Simulation summary

bare TiN(100) vs. amorphous SiO2 (4.1 OH nm⁻²), initial uptake of RuO4 after the inhibitor isopropanol (100 Pa; a full layer wherever it stays), p_precursor = 10 Pa by transition-state theory on optB88-vdW//r²SCAN+rVV10 (no better than guessing on published processes) (remark: r2SCAN+rVV10 missed its lab check on sticking probabilities; first steps on ideal surfaces, not a film's selectivity; one patch of a glass that a learned potential made; the limits are for a further step that takes 1 s or no time; the slab has a lower form; this approach missed its lab check on selectivity; uptake on SiO2 is rough; uptake on TiN(100) is rough) → lower limit of log10 of the uptake rate on TiN(100) over that on SiO2 at 150 °C 10.1, lower limit of log10 of the uptake rate on TiN(100) over that on SiO2 at 250 °C 9.0, lower limit of log10 of the uptake rate on TiN(100) over that on SiO2 at 350 °C 8.2, upper limit of log10 of the uptake rate on TiN(100) over that on SiO2 at 150 °C 22.2, upper limit of log10 of the uptake rate on TiN(100) over that on SiO2 at 250 °C 21.1, upper limit of log10 of the uptake rate on TiN(100) over that on SiO2 at 350 °C 20.3